| Compound | Symmetry | System | Method | Remark | Result |
|---|---|---|---|---|---|
| InBi (indium bismuthide) | Pmmn | (0 1 0) surface, 11.3 Å film | HISS+SOC | doubtful: it includes the strain energy of another functional's geometry | surface energy γ 0.3 J/m2 |
| Hf2Ge | I4/mcm | substitutional platinum on the germanium site (Pt_Ge), 1 in 8 | SCAN+rVV10 | doubtful: it includes the strain energy of another functional's geometry | substitution energy -0.1 eV |
| Ag2GaGeTe4 | I-4 | - | r2SCAN+SOC | - | N(E) within ~0.4 eV of E_F 0.312 states/eV per atom |
| (1 1 0)-oriented AuZn4Ga surface | P4/mmm | 4.8 Å film | PBEsol | doubtful | N(E) within ~0.2 eV of E_F 0.401 states/eV per atom |
| (10-10)-oriented Nb2Cu3Al surface | P63/mmc | 8.5 Å film | HSE06 | - | workfunction 3.8 eV |
| HfMoZr4N6 | Pm | - | PBEsol | doubtful: the cell and its end members may not have kept one structure | energy relative to the composition-weighted average of HfZr2N3 and MoZr2N3 in their P21/m forms 1.637 meV atom⁻¹ |
| LaIrAl2 | R3m | - | vdW-DF2 | - | N(E) within ~0.4 eV of E_F 0.675 states/eV per atom |
| (10-10)-oriented Mg3Y3Rh2Zn surface | P-62m | 19.2 Å film | HSE06 | doubtful: it includes the strain energy of another functional's geometry | surface energy γ 1.1 J/m2 |
| LaAuInGa2 | Imm2 | - | r²SCAN | - | unit cell dimension a 4.385 Å; lattice parameter b 4.498 Å; unit-cell parameter c 11.22 Å; D_calc 8.853 g/cm³; average nearest-neighbor distance 2.723 Å; shortest interatomic contact 2.482 Å |
| ordered ZrSi0.25Ge1.75 | Cm | - | r²SCAN | - | speed of sound (shear waves, polycrystal) 3.437 km s⁻¹; θ_D^el 431.5 K |
| Ba3Ir4In4 | I-42m | neutral iridium-site vacancy (V_Ir), 33-atom cell, from the pure elements | PET-OMAD-S (machine-learned potential) | - | formation energy E_f 0.8 eV |
| (0 1 0)-oriented Mn2Pt6Ni surface | Fmmm | 11.3 Å film | PBEsol | not the ground state | average nearest-neighbor distance 2.573 Å; z_max − z_min of the slab's atomic positions 9.159 Å; shortest interatomic contact 2.531 Å |
| (1 0 0)-oriented LaNiCuSi2 surface | I-4m2 | 4.1 Å film | HISS | doubtful: it includes the strain energy of another functional's geometry | surface energy γ 1.5 J/m2 |
| (1 0 0)-oriented Ba5Sr4 surface | I4/mmm | 7.2 Å film | r²SCAN | - | surface energy γ 0.4 J/m2 |
| WCr3 | - | (110) slab, about 8 Å thick | HSE06 | - | workfunction 4.8 eV |
| Ga2Al5P4As3 | R3m | Si substituting for P (site 3 of 4), 1 in 16 | SevenNet-0 (machine-learned potential) | - | substitution energy 1.7 eV |
| Pd2Bi | Cmc21 | - | HSE06 | - | average volume per atom 19 Å³ per atom |
| C15 NbCo2 | Fd-3m | Cr substituting for Co, 1 in 16 | PET-OMat-S (machine-learned potential) | - | substitution energy 0.2 eV |
| (1 0 0)-oriented CaPdAlSi2 surface | I-4m2 | 6.1 Å film | HSE06 | - | workfunction 4.3 eV |
| Cs2TeCl4Br2 | I4/mmm | - | HSEsol | - | average electron effective mass 0.61 m₀ |
| Sr2SnTe3 | C2/c | - | HSE06 | - | formation energy from the elements -1.4 eV/atom |
| HfAuZn4 | P6/mmm | - | HSE06 | - | calculated E_gap 0.0 eV |
| Fe3Co2Pd | P4/mmm | - | HSE06 | doubtful: it includes the strain energy of another functional's geometry | formation energy from the elements -0.4 eV/atom |
| Cu3Sn2Bi | P63/mmc | - | r²SCAN | - | formation energy from the elements 0.1 eV/atom |